Task: estimate the HSE06 result for the (101̄0) facet of VMoSi (P6̄2m) (11.5 Å thick) (remark: doubtful: it includes the strain energy of another functional's geometry).
Answer: surface energy 2.66 J/m2

Task: estimate the HSE06 result for the (110) facet of Rh₂NiAl₃ (P4/mmm) (6.3 Å thick) (remark: doubtful: it includes the strain energy of another functional's geometry).
Answer: surface energy 1.87 J/m2

Task: estimate the PBEsol result for the (110) facet of WPtAu (P4/nmm) (9.8 Å thick).
Answer: surface energy 2.52 J/m2

Task: estimate the r2SCAN result for the (010) facet of laurionite-type HPbOI (10.4 Å thick).
Answer: surface energy 0.27 J/m2

Task: estimate the PET-OMat-S (machine-learned potential) result for the (110) facet of VWPd₄ (P4/mmm) (7.7 Å thick).
Answer: surface energy 1.97 J/m2

Task: estimate the PBEsol result for the (110) facet of magnesium dicarbide (P4₂/mnm) (13.9 Å thick).
Answer: surface energy 0.80 J/m2

Task: estimate the r2SCAN result for the (100) facet of YFeIrSi₂ (I4̄m2) (8.0 Å thick).
Answer: surface energy 2.09 J/m2

Q: What does r2SCAN give for the (110) facet of MnFe₂Ni₂ (P4/mmm) (5.2 Å thick)?
A: The surface energy is 2.18 J/m2.

Q: What does PBEsol give for the (101̄0) facet of C14 NbMn₂ (8.2 Å thick)?
A: The surface energy is 3.31 J/m2.

Task: estimate the MACE-MPA-0 (machine-learned potential) result for the (100) facet of KMnSb (P4/nmm) (4.5 Å thick) (remark: not the ground state).
Answer: surface energy 0.43 J/m2

Q: What does r2SCAN+rVV10+SOC give for the (10-10) surface of Ti2GaC MAX phase (P63/mmc) (13.2 Å film) (remark: doubtful: it includes the strain energy of another functional's geometry)?
A: The surface energy is 2.98 J/m2.

Task: estimate the PET-OMat-S (machine-learned potential) result for the (110) facet of Sc₃HfCu₂ (P4/mmm) (9.0 Å thick).
Answer: surface energy 1.15 J/m2

Task: estimate the LDA result for the (010) facet of Sr₃SiCl₂ (Immm) (13.2 Å thick) (remark: doubtful: it includes the strain energy of another functional's geometry).
Answer: surface energy 0.24 J/m2

Task: estimate the HSE06 result for the (100) surface of SrAu2Al2 (P4/nmm) (6.7 Å film) (remark: doubtful: it includes the strain energy of another functional's geometry).
Answer: surface energy 0.93 J/m2

Q: What does r2SCAN+SOC give for the (112̄0) facet of LiTl₂GaF₆ (P3̄m1) (5.9 Å thick) (remark: doubtful: it includes the strain energy of another functional's geometry)?
A: The surface energy is 0.11 J/m2.

Q: What does HSE03+SOC give for the (11-20) surface of GaAl3N3As (P3m1) (8.2 Å film) (remark: doubtful: it includes the strain energy of another functional's geometry)?
A: The surface energy is 0.56 J/m2.

Q: What does r2SCAN give for the (100) facet of ScNiSn (Pnma) (13.2 Å thick)?
A: The surface energy is 1.61 J/m2.

Task: estimate the HSE06 result for the (101̄1) facet of Pd₇Ag₆ (R3̄m) (4.4 Å thick) (remark: doubtful: it includes the strain energy of another functional's geometry).
Answer: surface energy 1.06 J/m2

Q: What does MACE-MPA-0+D3(BJ) (machine-learned potential) give for the (010) facet of BaPdO₃ (C2/m) (11.3 Å thick)?
A: The surface energy is 0.93 J/m2.

Task: estimate the r2SCAN result for the (112̄0) facet of La₃GeS₂ (P3̄m1) (8.5 Å thick).
Answer: surface energy 1.10 J/m2

Task: estimate the PBEsol result for the (101̄0) facet of Mg₃Ir₂PdIn₃ (P6̄2m) (13.3 Å thick).
Answer: surface energy 1.39 J/m2

Task: estimate the PBEsol result for the (010) facet of Pt₃Pd₂Ga (C2/m) (8.4 Å thick).
Answer: surface energy 1.98 J/m2

Q: What does HSE06 give for the (100) facet of Y₃Fe₂B₂N₃ (I4/mmm) (3.4 Å thick) (remark: doubtful: it includes the strain energy of another functional's geometry)?
A: The surface energy is 1.88 J/m2.

Task: estimate the PBEsol result for the (110) facet of Nb₅CrMn₄ (P4/mmm) (8.6 Å thick).
Answer: surface energy 2.86 J/m2